{"compound": "tetragonal AlNbW", "space_group": "I4mm, #107", "method": "hybrid DFT (HSE06)", "calculated band gap [eV]": 0.00}
{"compound": "orthorhombic O3SnSr", "space_group": "Imma, #74", "system": "applied [010]–[100] shear of +0.75%", "method": "DFT (PBEsol)", "static dielectric constant": 19.6, "experimental value": "unstrained O3SnSr (perovskite, Pnma): static permittivity 18 (ceramic, 293 K, at 1 MHz)"}
{"compound": "monoclinic CsNaO3Sn2", "space_group": "C2, #5", "method": "hybrid DFT (HSE06)", "calculated band gap [eV]": 2.51}
{"compound": "tetragonal B2Ru2Tb", "space_group": "I4/mmm, #139", "system": "-1% strain applied along the [110] axis", "method": "PBEsol+SOC", "magnetic moment [μB/atom]": 1.21}
{"compound": "CaWO4", "space_group": "P2/c", "system": "-1.6% biaxial strain in the (100) plane", "method": "DFT (PBEsol)", "lowest optical phonon at the zone centre (negative if imaginary) [cm⁻¹]": 74.85, "mean electronic relative permittivity": 4.268, "long-wavelength refractive index (mean over directions)": 2.066, "experimental value": "unstrained CaWO4 (scheelite, I41/a): electronic permittivity 3.65 (in the basal plane), refractive index 1.93 (single crystal, at 589 nm, mean of the principal indices)"}
{"compound": "rhombohedral AlLa2LuO6", "space_group": "R-3, #148", "method": "DFT (LDA)", "remark": "doubtful: it includes the strain energy of another functional's geometry", "formation energy [eV/atom]": -3.76}
{"compound": "tetragonal Si3SrZn4", "space_group": "P4/mmm, #123", "system": "constrained to the CaZn4Si3 lattice", "method": "DFT (r2SCAN)", "mean distance to the nearest neighbour [Å]": 2.560, "mean distance from the Sr site to its 16 nearest neighbours [Å]": 3.251}
{"compound": "Ta2NbV3", "space_group": "R-3m", "method": "r²SCAN-L", "density of states within about 0.4 eV of the Fermi level [states/eV per atom]": 1.184, "energy of mixing from TaV2 and TaNb2 in the Fd-3m structure [meV/atom]": 16.89}
{"compound": "Pb2NiN2", "space_group": "Fmmm", "method": "DFT (LDA)", "remark": "doubtful: it includes the strain energy of another functional's geometry", "formation energy [eV/atom]": 0.48}
{"compound": "tetragonal Sb4SnTl2Zn", "space_group": "I-42m, #121", "method": "DFT (r2SCAN)", "formation energy [eV/atom]": 0.00}
{"compound": "orthorhombic O2Sr", "space_group": "Cmcm, #63", "system": "(001) biaxial strain, ε = +2%", "method": "r²SCAN+D3(BJ)", "energy relative to the unstrained cell [meV/atom]": 5.652, "mean in-plane stress, positive in tension [GPa]": 2.494}
{"compound": "rhombohedral F6MnTl", "space_group": "R-3, #148", "method": "DFT (r2SCAN)", "lowest optical phonon at the zone centre (negative if imaginary) [cm⁻¹]": -671.5}